First-principles data

Formula & Symmetry & Case & Method & Result \\
\hline
Ca$_2$CdBi$_2$ & Cmc2$_1$ & fixed Sr$_2$CdBi$_2$ cell & DFT (r2SCAN) & theoretical minimum vertical band gap 0.351 eV \\
In$_4$Al$_2$PAs$_5$ & P3m1 & - & PBE0 & theoretical minimum vertical band gap 1.706 eV \\
CdBeSe$_2$ & Cm & - & DFT (PBEsol) & theoretical minimum vertical band gap 1.475 eV \\
ordered Cs$_{0.5}$K$_{0.5}$InO & Cm & - & GLLB-SC & theoretical minimum vertical band gap 2.558 eV \\
Li$_2$AcBSe$_3$S & Cm & - & hybrid DFT (HSE06) & theoretical minimum vertical band gap 2.314 eV \\
TiNBr & R$\bar{3}$m & -1% [11$\bar{2}$0] uniaxial strain & HSE06+D3(BJ) & theoretical minimum vertical band gap 2.229 eV; strain energy per atom 0.757 meV per atom; uniaxial stress (tension positive) -1.600 GPa \\
BaSrS$_2$O$_8$ & R$\bar{3}$, no. 148 & on the lattice of BaSrSe2O8 & hybrid DFT (HSE06) & theoretical minimum vertical band gap 7.340 eV \\
Ba2CuAgCd2S5 & Cm & +2.25% biaxial strain in the (001) plane, other dimensions held & evGW0@PBEsol & theoretical minimum vertical band gap 1.601 eV \\